Simulation summary

* 2H-aluminum nitride, B_Al–O_N center, charge 0, spin 1/2, about Cs symmetry, nucleus: Al with 4 N at 1.87 to 1.92 Å, 3.09 Å from the atom with the most spin, mean of 2 alike: HSE (remark: the isotropic part lacks core polarization) ²⁷Al Fermi contact coupling A_iso 15.0 MHz, b(²⁷Al) = (A∥ − A_iso)/2 1.17 MHz
* alpha-Al2O3 [R-3c], Cd on Al's site, charge 0, spin 1/2, about C1 symmetry, nucleus: Al with 6 O at 1.84 to 1.97 Å, 1.89 Å from the atom with the most spin: PBEsol on HSE06 geometries (remark: the isotropic part lacks core polarization) ²⁷Al Fermi contact coupling A_iso -7.03 MHz, b(²⁷Al) = (A∥ − A_iso)/2 0.28 MHz
* monoclinic zirconium dioxide, Al_Zr–F_i center, charge -1, spin 1/2, about C1 symmetry, nucleus: Al with 5 O at 1.83 to 2.14 Å, part of the defect, 3.62 Å from the atom with the most spin: r2SCAN on HSE06 geometries (remark: this charge is never the stable one; the isotropic part lacks core polarization) ²⁷Al Fermi contact coupling A_iso -0.24 MHz, b(²⁷Al) = (A∥ − A_iso)/2 0.30 MHz
* cassiterite (tin dioxide), Al_Sn–Zn_Sn center, charge -2, spin 1/2, about Cs symmetry, nucleus: Al with 6 O at 1.88 to 2.01 Å, part of the defect, 2.01 Å from the atom with the most spin: DD-PBE0 on HSE06 geometries (remark: the isotropic part lacks core polarization) ²⁷Al Fermi contact coupling A_iso -16.9 MHz, b(²⁷Al) = (A∥ − A_iso)/2 1.06 MHz